Computed values

| compound | space group | system | theory | remark | result |
|---|---|---|---|---|---|
| Ga<sub>2</sub>In<sub>2</sub>SSe<sub>3</sub> | P3m1, no. 156 | Cd replacing Ga (site 2 of 2), 1/8 substitution | HSE06 | doubtful | total spin moment per cell 0.500 Bohr magnetons; maximum spin magnetic moment on a single atom 0.043 Bohr magnetons |
| ZrHfGe<sub>2</sub>O<sub>8</sub> | I-4, no. 82 | Ga replacing Ge (site 2 of 2), 12.5% Ga doping | r2SCAN | - | total spin moment per cell 0.999 Bohr magnetons; maximum spin magnetic moment on a single atom 0.101 Bohr magnetons |
| ReNCl<sub>4</sub> | I4, no. 79 | O replacing N, 1/4 substitution | rev-vdW-DF2 | doubtful: the moment doesn't fit the electron count, so bands are partly filled on this k-mesh | total spin moment per cell 0.804 Bohr magnetons; maximum spin magnetic moment on a single atom 0.502 Bohr magnetons |
| AlGa<sub>2</sub>N<sub>3</sub> | P3m1, no. 156 | C replacing N (site 1 of 6), 16.7% C doping | LDA | doubtful | total spin moment per cell 0.210 Bohr magnetons; maximum spin magnetic moment on a single atom 0.115 Bohr magnetons |
| Ga<sub>4</sub>Te<sub>3</sub>S | P3m1, no. 156 | P replacing S, 1/4 substitution | PBE+D4 | doubtful | total spin moment per cell 0.359 Bohr magnetons; maximum spin magnetic moment on a single atom 0.080 Bohr magnetons |
| GaIn<sub>3</sub>O<sub>6</sub> | R3, no. 146 | Zn replacing Ga, 1/4 substitution | PBE | - | total spin moment per cell 0.999 Bohr magnetons; maximum spin magnetic moment on a single atom 0.101 Bohr magnetons |
| SnSi<sub>4</sub>C<sub>5</sub> | R3m, no. 160 | neutral H interstitial defect, 30-atom host supercell | PBE+D3(BJ) | doubtful | total spin moment per cell 0.000 Bohr magnetons; maximum spin magnetic moment on a single atom 0.000 Bohr magnetons |
| TiSiC<sub>2</sub> | P3m1, no. 156 | As replacing C (site 6 of 6), 1/18 substitution | PBEsol | doubtful | total spin moment per cell 0.999 Bohr magnetons |
| Zn<sub>2</sub>Hg<sub>3</sub>CdTe<sub>6</sub> | P3m1, no. 156 | neutral missing Hg atom (site 1 of 3), 36-atom host supercell | HSE06 | doubtful: the moment doesn't fit the electron count, so bands are partly filled on this k-mesh | total spin moment per cell 0.997 Bohr magnetons; maximum spin magnetic moment on a single atom 0.085 Bohr magnetons |
| Al<sub>4</sub>GaInN<sub>6</sub> | Cm, no. 8 | C replacing N (site 1 of 6), 1/24 substitution | r²SCAN+rVV10 | - | total spin moment per cell 1 Bohr magnetons; maximum spin magnetic moment on a single atom 0.379 Bohr magnetons |
| Cu2O | Pn-3m | neutral O interstitial, 24-atom cell | PBE | - | total spin moment per cell 1.947 Bohr magnetons; maximum spin magnetic moment on a single atom 0.375 Bohr magnetons |
| GeSi5N8 | I-4 | neutral N vacancy (next to 1 Ge and 2 Si), 28-atom cell | PBE+D3 | - | total spin moment per cell 1 Bohr magnetons; maximum spin magnetic moment on a single atom 0.421 Bohr magnetons |
| WVS3Se | P3m1 | Te substituting for Se, 1 in 4 | HSE06 | - | total spin moment per cell 3.999 Bohr magnetons; maximum spin magnetic moment on a single atom 1.064 Bohr magnetons |
| willemite-II Si3N4 | I-43d | In substituting for Si, 8.33% In | PBE | - | total spin moment per cell 1 Bohr magnetons; maximum spin magnetic moment on a single atom 0.129 Bohr magnetons |
| InGaS3 | Cm | Ti substituting for Ga, 25% Ti | PBE | - | total spin moment per cell 0.969 Bohr magnetons; maximum spin magnetic moment on a single atom 0.605 Bohr magnetons |
| molybdenite (MoS<sub>2</sub>) | P6<sub>3</sub>/mmc, no. 194 | Fe replacing Mo, 1/8 substitution | LDA | doubtful | total spin moment per cell 2 Bohr magnetons |